Q: What does r2SCAN meta-GGA give for an In atom (bonded to 6 O; to 7 O without the defect; 3.96 Å from the defect) at an O vacancy with one H 2.7 Å away (charge -1; as H on metal; the missing O was bonded to 1 In and 3 Zn; the metals nearest to the vacant site are Zn at 1.6 Å, Zn at 1.8 Å, In at 2.0 Å, Zn at 2.2 Å and Zn at 3.1 Å) in a-In–Ga–Zn–O with cation ratio In:Ga:Zn = 5:1:6 (remark: not checked against measurements; a learned potential made the glass; it may ionize in a larger cell; metals trap two of the electrons, and in HSE06 such forms are almost never as stable as charge +1; without the cell's charged background, about 0.2 eV higher per unit of positive charge; with the core hole its sign may differ)?
A: The ΔEB(In 1s, initial state) with respect to the pristine-film In average is -0.05 eV and the In 1s BE shift (initial state only, same atom, defective minus pristine) is -0.07 eV.

Q: What does r2SCAN meta-GGA give for an In atom (bonded to 7 O; 3.68 Å from the defect) at an O vacancy with one H 4.0 Å away (charge -1; as H on metal; the missing O was bonded to 2 In and 2 Zn; the metals nearest to the vacant site are Ga at 1.6 Å, In at 1.6 Å, Zn at 2.1 Å, Ga at 3.2 Å and Zn at 3.4 Å) in a-In–Ga–Zn–O with cation ratio In:Ga:Zn = 3:1:1 (remark: not checked against measurements; a learned potential made the glass; it may ionize in a larger cell; metals trap two of the electrons, and in HSE06 such forms are almost never as stable as charge +1; without the cell's charged background, about 0.2 eV higher per unit of positive charge; with the core hole its sign may differ)?
A: The ΔEB(In 1s, initial state) with respect to the pristine-film In average is 0.20 eV and the In 1s BE shift (initial state only, same atom, defective minus pristine) is -0.04 eV.

Task: estimate the r2SCAN meta-GGA result for an In atom (bonded to 5 O; 3.70 Å from the defect) at an O vacancy (charge 0; the missing O was bonded to 2 In, 1 Ga and 1 Zn; nearest metals Zn at 1.5 Å, Ga at 1.6 Å, In at 2.7 Å, In at 2.7 Å and Zn at 3.2 Å) in a-In–Ga–Zn–O with cation ratio In:Ga:Zn = 2:1:2 (remark: not checked against measurements; a learned potential made the glass; with the core hole its sign may differ).
Answer: ΔEB(In 1s, initial state) with respect to the pristine-film In average -0.09 eV and In 1s BE shift (initial state only, same atom, defective minus pristine) 0.15 eV

Task: estimate the r2SCAN meta-GGA result for an In atom (bonded to 6 O; 3.63 Å from the defect) at interstitial H (charge +1; as a hydroxyl; nearest metals In at 2.5 Å, In at 2.6 Å, Ga at 2.6 Å, In at 3.0 Å and In at 3.3 Å) in a-InGaO (In:Ga = 2:1) (remark: not checked against measurements; a learned potential made the glass; without the cell's charged background, about 0.2 eV higher per unit of positive charge; with the core hole its sign may differ).
Answer: ΔEB(In 1s, initial state) with respect to the pristine-film In average -0.09 eV and In 1s BE shift (initial state only, same atom, defective minus pristine) 0.00 eV

Q: What does r2SCAN meta-GGA give for an In atom (neighbours O at 2.05, 2.08, 2.16, 2.26 and 2.35 Å; nearest metal In at 3.18 Å; 2.38 Å from the defect) at an O vacancy (charge +2; the missing O was bonded to 2 In and 1 Ga; nearest metals In at 2.3 Å, In at 2.4 Å, Ga at 3.3 Å, In at 3.4 Å and In at 3.6 Å) in a-InGaO (In:Ga = 1:1) (remark: not checked against measurements; a learned potential made the glass; without the cell's charged background, about 0.2 eV higher per unit of positive charge; with the core hole its sign may differ)?
A: The ΔEB(In 1s, initial state) with respect to the pristine-film In average is 0.75 eV and the In 1s BE shift (initial state only, same atom, defective minus pristine) is 0.59 eV.

Task: estimate the r2SCAN meta-GGA result for an In atom (bonded to 6 O; 3.91 Å from the defect) at an O vacancy (charge +2; the missing O was bonded to 2 Ga and 1 Zn; nearest metals Ga at 1.8 Å, Zn at 1.9 Å, Ga at 2.7 Å, Ga at 2.7 Å and Ga at 3.4 Å) in a-In–Ga–Zn–O with cation ratio In:Ga:Zn = 2:1:1 (remark: not checked against measurements; a learned potential made the glass; without the cell's charged background, about 0.2 eV higher per unit of positive charge; with the core hole its sign may differ).
Answer: ΔEB(In 1s, initial state) with respect to the pristine-film In average -0.14 eV and In 1s BE shift (initial state only, same atom, defective minus pristine) 0.34 eV

Q: What does r2SCAN meta-GGA give for an In atom (bonded to 5 O; 3.34 Å from the defect) at an O vacancy holding two H (charge 0; as two H on metals; the missing O was bonded to 3 In and 1 Zn; nearest metals In at 2.0 Å, In at 2.1 Å, In at 2.4 Å, Zn at 2.7 Å and In at 3.3 Å) in amorphous In-Zn oxide (In:Zn = 2:1) (remark: not checked against measurements; a learned potential made the glass; with the core hole its sign may differ)?
A: The ΔEB(In 1s, initial state) with respect to the pristine-film In average is 0.03 eV and the In 1s BE shift (initial state only, same atom, defective minus pristine) is 0.02 eV.

Task: estimate the r2SCAN meta-GGA result for an In atom (bonded to 5 O; 2.86 Å from the defect) at an O vacancy (charge +2; the missing O was bonded to 2 In and 1 Ga; nearest metals Ga at 2.3 Å, In at 2.5 Å, Zn at 2.6 Å, In at 2.9 Å and Zn at 3.2 Å) in non-crystalline InGaZnO₄ formed by cooling at 3 kelvin per picosecond (remark: not checked against measurements; a learned potential made the glass; includes a lasting rearrangement of the glass; without the cell's charged background, about 0.2 eV higher per unit of positive charge; with the core hole its sign may differ).
Answer: ΔEB(In 1s, initial state) with respect to the pristine-film In average 0.57 eV and In 1s BE shift (initial state only, same atom, defective minus pristine) 0.15 eV

Q: What does r2SCAN meta-GGA give for an In atom (bonded to 6 O; 3.56 Å from the defect) at an O vacancy holding two H (charge +2; as one H on metal and a hydroxyl; the missing O was bonded to 2 In and 1 Ga; nearest metals Ga at 1.8 Å, In at 2.0 Å, In at 2.3 Å, In at 3.2 Å and In at 3.5 Å) in a-In–Ga–Zn–O with cation ratio In:Ga:Zn = 10:1:1 (remark: not checked against measurements; a learned potential made the glass; without the cell's charged background, about 0.2 eV higher per unit of positive charge; with the core hole its sign may differ)?
A: The ΔEB(In 1s, initial state) with respect to the pristine-film In average is -0.42 eV and the In 1s BE shift (initial state only, same atom, defective minus pristine) is 0.04 eV.

Task: estimate the r2SCAN meta-GGA result for an In atom (bonded to 6 O; 3.31 Å from the defect) at interstitial H (charge +1; as a hydroxyl; nearest metals Ga at 2.5 Å, In at 2.6 Å, In at 2.8 Å, In at 3.1 Å and In at 3.3 Å) in amorphous In-Ga-Zn oxide (In:Ga:Zn = 3:2:1) (remark: not checked against measurements; a learned potential made the glass; without the cell's charged background, about 0.2 eV higher per unit of positive charge; with the core hole its sign may differ).
Answer: ΔEB(In 1s, initial state) with respect to the pristine-film In average 0.65 eV and In 1s BE shift (initial state only, same atom, defective minus pristine) 0.06 eV

Task: estimate the r2SCAN meta-GGA result for an In atom (bonded to 4 O; to 5 O without the defect; 2.46 Å from the defect) at an O vacancy (charge 0; the missing O was bonded to 3 In and 1 Zn; nearest metals In at 1.7 Å, Zn at 1.9 Å, In at 2.5 Å, In at 2.6 Å and In at 3.2 Å) in amorphous In-Ga-Zn oxide (In:Ga:Zn = 2:1:3) (remark: not checked against measurements; a learned potential made the glass; includes a lasting rearrangement of the glass; with the core hole its sign may differ).
Answer: ΔEB(In 1s, initial state) with respect to the pristine-film In average 0.71 eV and In 1s BE shift (initial state only, same atom, defective minus pristine) 0.47 eV

Q: What does r2SCAN meta-GGA give for an In atom (bonded to 5 O; 3.64 Å from the defect) at an O vacancy (charge +2; the missing O was bonded to 2 In and 1 Zn; nearest metals Zn at 2.3 Å, In at 2.3 Å, In at 2.5 Å, Zn at 3.0 Å and Zn at 3.1 Å) in a-InZnO (In:Zn = 5:1) (remark: not checked against measurements; a learned potential made the glass; without the cell's charged background, about 0.2 eV higher per unit of positive charge; with the core hole its sign may differ)?
A: The ΔEB(In 1s, initial state) with respect to the pristine-film In average is -0.15 eV and the In 1s BE shift (initial state only, same atom, defective minus pristine) is 0.05 eV.

Task: estimate the r2SCAN meta-GGA result for an In atom (bonded to 5 O; 3.36 Å from the defect) at interstitial H (charge -1; as a hydroxyl; nearest metals Zn at 2.4 Å, Ga at 2.5 Å, Zn at 2.6 Å, Ga at 2.6 Å and In at 3.1 Å) in a-In–Ga–Zn–O with cation ratio In:Ga:Zn = 1:4:1 (remark: not checked against measurements; a learned potential made the glass; metals trap two of the electrons, and in HSE06 such forms are almost never as stable as charge +1; includes a lasting rearrangement of the glass; without the cell's charged background, about 0.2 eV higher per unit of positive charge; with the core hole its sign may differ).
Answer: ΔEB(In 1s, initial state) with respect to the pristine-film In average -0.41 eV and In 1s BE shift (initial state only, same atom, defective minus pristine) -0.05 eV

Q: What does r2SCAN meta-GGA give for an In atom (bonded to 5 O; 3.58 Å from the defect) at interstitial H (charge +1; as a hydroxyl; nearest metals Zn at 2.3 Å, Zn at 2.4 Å, In at 2.7 Å, Zn at 2.9 Å and Zn at 3.2 Å) in a-InZnO (In:Zn = 1:3) (remark: not checked against measurements; a learned potential made the glass; includes a lasting rearrangement of the glass; without the cell's charged background, about 0.2 eV higher per unit of positive charge; with the core hole its sign may differ)?
A: The ΔEB(In 1s, initial state) with respect to the pristine-film In average is 0.19 eV and the In 1s BE shift (initial state only, same atom, defective minus pristine) is 0.10 eV.

Task: estimate the r2SCAN meta-GGA result for an In atom (bonded to 5 O; to 6 O without the defect; 2.24 Å from the defect) at an O vacancy holding two H (charge +2; as one H on metal and a hydroxyl; the missing O was bonded to 1 In and 2 Ga; nearest metals Ga at 1.8 Å, In at 2.2 Å, Ga at 2.5 Å, Ga at 3.4 Å and Ga at 3.8 Å) in amorphous In-Ga-Zn oxide (In:Ga:Zn = 2:3:1) (remark: not checked against measurements; a learned potential made the glass; without the cell's charged background, about 0.2 eV higher per unit of positive charge; with the core hole its sign may differ).
Answer: ΔEB(In 1s, initial state) with respect to the pristine-film In average 0.83 eV and In 1s BE shift (initial state only, same atom, defective minus pristine) 0.68 eV

Q: What does r2SCAN meta-GGA give for an In atom (bonded to 6 O; 2.71 Å from the defect) at interstitial H (charge +1; as a hydroxyl; nearest metals In at 2.7 Å, In at 2.7 Å, In at 2.7 Å, In at 3.2 Å and In at 3.8 Å) in In₂O₃ (amorphous) (remark: not checked against measurements; a learned potential made the glass; the structure isn't a minimum in HSE06; without the cell's charged background, about 0.2 eV higher per unit of positive charge; with the core hole its sign may differ)?
A: The ΔEB(In 1s, initial state) with respect to the pristine-film In average is 0.03 eV and the In 1s BE shift (initial state only, same atom, defective minus pristine) is 0.29 eV.

Task: estimate the r2SCAN meta-GGA result for an In atom (bonded to 5 O; 2.93 Å from the defect) at interstitial H (charge -1; as a hydroxyl; nearest metals Ga at 2.4 Å, Ga at 2.5 Å, Ga at 2.5 Å, In at 2.9 Å and Ga at 3.2 Å) in a-InGaO (In:Ga = 1:2) (remark: not checked against measurements; a learned potential made the glass; metals trap two of the electrons, and in HSE06 such forms are almost never as stable as charge +1; without the cell's charged background, about 0.2 eV higher per unit of positive charge; with the core hole its sign may differ).
Answer: ΔEB(In 1s, initial state) with respect to the pristine-film In average 0.28 eV and In 1s BE shift (initial state only, same atom, defective minus pristine) -0.25 eV

Q: What does r2SCAN meta-GGA give for an In atom (bonded to 6 O; to 5 O without the defect; 3.27 Å from the defect) at interstitial H (charge -1; as H on metal; nearest metals Ga at 1.6 Å, In at 2.4 Å, In at 3.1 Å, In at 3.3 Å and Ga at 3.6 Å) in a-InGaO (In:Ga = 3:1) (remark: not checked against measurements; a learned potential made the glass; usually not the lowest form at this charge; includes a lasting rearrangement of the glass; without the cell's charged background, about 0.2 eV higher per unit of positive charge; with the core hole its sign may differ)?
A: The ΔEB(In 1s, initial state) with respect to the pristine-film In average is 0.06 eV and the In 1s BE shift (initial state only, same atom, defective minus pristine) is 0.08 eV.

Q: What does r2SCAN meta-GGA give for an In atom (bonded to 4 O; 3.30 Å from the defect) at interstitial H (charge -1; as a hydroxyl; nearest metals Ga at 2.5 Å, Ga at 2.5 Å, Ga at 2.6 Å, Ga at 2.6 Å and Ga at 2.9 Å) in a-InGaO (In:Ga = 1:5) (remark: not checked against measurements; a learned potential made the glass; metals trap two of the electrons, and in HSE06 such forms are almost never as stable as charge +1; includes a lasting rearrangement of the glass; without the cell's charged background, about 0.2 eV higher per unit of positive charge; with the core hole its sign may differ)?
A: The ΔEB(In 1s, initial state) with respect to the pristine-film In average is 0.31 eV and the In 1s BE shift (initial state only, same atom, defective minus pristine) is -0.04 eV.

Q: What does r2SCAN meta-GGA give for an In atom (neighbours O at 2.08, 2.17, 2.22, 2.34 and 2.36 Å; H at 1.83 Å; nearest metal Zn at 2.91 Å; 1.83 Å from the defect) at interstitial H (charge -1; as H on metal; nearest metals In at 1.8 Å, In at 1.9 Å, Zn at 2.9 Å, Zn at 3.0 Å and Zn at 3.2 Å) in a-InZnO (In:Zn = 1:1) (remark: not checked against measurements; a learned potential made the glass; usually not the lowest form at this charge; without the cell's charged background, about 0.2 eV higher per unit of positive charge; with the core hole its sign may differ)?
A: The ΔEB(In 1s, initial state) with respect to the pristine-film In average is 0.00 eV and the In 1s BE shift (initial state only, same atom, defective minus pristine) is -0.21 eV.

Task: estimate the r2SCAN meta-GGA result for an In atom (with a share of the trapped electrons; neighbours O at 2.15, 2.17 and 2.41 Å; nearest metal Zn at 2.99 Å; 1.99 Å from the defect) at an O vacancy holding one H (charge -1; as H on metal; the missing O was bonded to 1 In and 3 Zn; nearest metals Zn at 1.7 Å, Zn at 1.9 Å, In at 2.0 Å, Zn at 2.1 Å and Zn at 3.3 Å) in amorphous In-Ga-Zn oxide (In:Ga:Zn = 3:1:2) (remark: not checked against measurements; a learned potential made the glass; it may ionize in a larger cell; metals trap two of the electrons, and in HSE06 such forms are almost never as stable as charge +1; without the cell's charged background, about 0.2 eV higher per unit of positive charge; with the core hole its sign may differ).
Answer: ΔEB(In 1s, initial state) with respect to the pristine-film In average 0.23 eV and In 1s BE shift (initial state only, same atom, defective minus pristine) 0.23 eV

Q: What does r2SCAN meta-GGA give for an In atom (bonded to 5 O; 3.28 Å from the defect) at an O vacancy holding two H (charge 0; as two H on metals; the missing O was bonded to 2 In and 2 Zn; nearest metals In at 2.1 Å, Zn at 2.2 Å, Zn at 2.4 Å, In at 2.8 Å and Zn at 3.0 Å) in a-InZnO (In:Zn = 1:2) (remark: not checked against measurements; a learned potential made the glass; includes a lasting rearrangement of the glass; with the core hole its sign may differ)?
A: The ΔEB(In 1s, initial state) with respect to the pristine-film In average is 0.01 eV and the In 1s BE shift (initial state only, same atom, defective minus pristine) is 0.01 eV.

Q: What does r2SCAN meta-GGA give for an In atom (bonded to 5 O; 3.69 Å from the defect) at interstitial H (charge +1; as a hydroxyl; nearest metals In at 2.7 Å, Zn at 2.9 Å, In at 3.0 Å, Zn at 3.0 Å and In at 3.0 Å) in a-In–Ga–Zn–O with cation ratio In:Ga:Zn = 2:2:1 (remark: not checked against measurements; a learned potential made the glass; includes a lasting rearrangement of the glass; without the cell's charged background, about 0.2 eV higher per unit of positive charge; with the core hole its sign may differ)?
A: The ΔEB(In 1s, initial state) with respect to the pristine-film In average is -0.07 eV and the In 1s BE shift (initial state only, same atom, defective minus pristine) is -0.16 eV.

Task: estimate the r2SCAN meta-GGA result for an In atom (neighbours O at 2.10, 2.13, 2.17 and 2.20 Å; H at 1.87 Å; nearest metal Ga at 3.24 Å; 1.86 Å from the defect) at an O vacancy holding one H (charge +1; as H on metal; the missing O was bonded to 3 In and 1 Zn; nearest metals In at 2.2 Å, In at 2.5 Å, Zn at 2.5 Å, In at 2.5 Å and In at 3.0 Å) in a-In–Ga–Zn–O with cation ratio In:Ga:Zn = 1:3:6 (remark: not checked against measurements; a learned potential made the glass; without the cell's charged background, about 0.2 eV higher per unit of positive charge; with the core hole its sign may differ).
Answer: ΔEB(In 1s, initial state) with respect to the pristine-film In average 0.52 eV and In 1s BE shift (initial state only, same atom, defective minus pristine) 0.23 eV